When orthorhombic ordered Ga₀.₅Al₀.₅N [Pna2₁] is calculated with r2SCAN+rVV10, the bulk modulus B is 207 GPa.